Computed values

[HSE06] monoclinic zirconia (space group P21/c), Al-La pair (Al_Zr–La_Zr), charge -1, spin 1/2, about C1 symmetry, nucleus: Zr with 7 O at 2.03 to 2.36 Å, 2.15 Å from the atom with the most spin (remark: this charge is never the stable one): quadrupole coupling eQVzz/h of ⁹¹Zr = -39.4 MHz, field-gradient asymmetry η = 0.53, net spin on the atom (in its Voronoi cell) = -0.019 electrons, net s spin on the atom (in its PAW sphere) = -0.003 electrons, net p spin on the atom (in its PAW sphere) = -0.001 electrons, net d spin on the atom (in its PAW sphere) = -0.015 electrons